Task: estimate the r²SCAN-D4//ωB97X-D3(BJ) result for the gas-phase dissociative ionization e⁻ + AlMe2(nBu) → AlMe(nBu) + CH3⁺ + 2 e⁻ (remark: not checked against measurements).
Answer: reaction threshold energy from thermochemistry at 0 K 13.42 eV

Q: What does B2GP-PLYP-D3(BJ)//ωB97X-D3(BJ) give for the gas-phase dissociative ionization e⁻ + SiF3(NHtBu) → SiF2(NHtBu)⁺ + F + 2 e⁻ (remark: not checked against measurements)?
A: The reaction threshold energy from thermochemistry at 0 K is 13.95 eV.

Task: estimate the CCSD(T)//ωB97X-D3(BJ) result for the dissociative (e,2e) ionization of gas-phase GeF(NH$_2$)$_2$ to NH$_2$⁺ and neutral GeF(NH$_2$) (remark: not checked against measurements).
Answer: reaction threshold energy from thermochemistry at 0 K 12.48 eV

Q: What does r²SCAN-D4//ωB97X-D3(BJ) give for the gas-phase ion-pair formation e⁻ + RuMe3 → RuMe2⁺ + CH3⁻ + e⁻ (remark: not checked against measurements)?
A: The reaction threshold energy from thermochemistry at 0 K is 9.75 eV.

Task: estimate the ωB97M-V//ωB97X-D3(BJ) result for the reaction BOF$_2$(g) + e⁻ → BF$_2$(g) + O⁻(g) (remark: not checked against measurements).
Answer: reaction threshold energy from thermochemistry at 0 K 4.32 eV

Task: estimate the r²SCAN-D4//ωB97X-D3(BJ) result for the gas-phase dissociative ionization e⁻ + Ru(C2H4)(CO) → Ru(C2H4) + CO⁺ + 2 e⁻ (remark: not checked against measurements; a ground state's spin is unsure).
Answer: reaction threshold energy from thermochemistry at 0 K 16.15 eV

Q: What does r²SCAN-D4//ωB97X-D3(BJ) give for the gas-phase dissociative ionization e⁻ + IrFCl3 → IrCl3 + F⁺ + 2 e⁻ (remark: not checked against measurements)?
A: The reaction threshold energy from thermochemistry at 0 K is 21.10 eV.

Task: estimate the B2GP-PLYP-D3(BJ)//ωB97X-D3(BJ) result for the gas-phase ion-pair formation e⁻ + NiF(acac) → Ni(acac)⁺ + F⁻ + e⁻ (acac: acetylacetonato) (remark: not checked against measurements).
Answer: reaction threshold energy from thermochemistry at 0 K 8.53 eV

Q: What does B2GP-PLYP-D3(BJ)//ωB97X-D3(BJ) give for the gas-phase dissociative ionization e⁻ + WOCl4(NCMe) → WOCl4 + MeCN⁺ + 2 e⁻ (NCMe: acetonitrile) (remark: not checked against measurements)?
A: The reaction threshold energy from thermochemistry at 0 K is 12.85 eV.

Q: What does CCSD(T)//ωB97X-D3(BJ) give for O atom elimination from YOF upon gas-phase electron capture to leave the YF⁻ anion (remark: not checked against measurements)?
A: The reaction threshold energy from thermochemistry at 0 K is 5.78 eV.

Task: estimate the r²SCAN-D4//ωB97X-D3(BJ) result for the gas-phase dissociative ionization e⁻ + NiCl2(py) → NiCl2⁺ + pyridine + 2 e⁻ (py: pyridine) (remark: not checked against measurements; a ground state's spin is unsure).
Answer: reaction threshold energy from thermochemistry at 0 K 12.72 eV

Q: What does r²SCAN-D4//ωB97X-D3(BJ) give for the gas-phase dissociative ionization e⁻ + TaCl4(NHtBu) → TaCl4⁺ + NHtBu + 2 e⁻ (remark: not checked against measurements)?
A: The reaction threshold energy from thermochemistry at 0 K is 10.39 eV.

Task: estimate the B2GP-PLYP-D3(BJ)//ωB97X-D3(BJ) result for the gas-phase dissociative ionization e⁻ + AlCl2(NEtMe) → AlCl2⁺ + NEtMe + 2 e⁻ (remark: not checked against measurements).
Answer: reaction threshold energy from thermochemistry at 0 K 11.80 eV

Q: What does PBE0-D3(BJ)//ωB97X-D3(BJ) give for dissociative electron ionisation of an isolated CrOF molecule into CrF⁺, atomic oxygen and 2 outgoing electrons (remark: not checked against measurements)?
A: The reaction threshold energy from thermochemistry at 0 K is 12.96 eV.

Q: What does CCSD(T)//ωB97X-D3(BJ) give for the dissociative (e,2e) ionization of gas-phase YH$_2$(NH$_2$) to NH$_2$⁺ and neutral YH$_2$ (remark: not checked against measurements)?
A: The reaction threshold energy from thermochemistry at 0 K is 15.54 eV.

Q: What does r²SCAN-D4//ωB97X-D3(BJ) give for ion-pair production in the gas phase (e + SnBr$_4$ → SnBr$_3$⁺ + Br⁻ + e) (remark: not checked against measurements)?
A: The reaction threshold energy from thermochemistry at 0 K is 7.90 eV.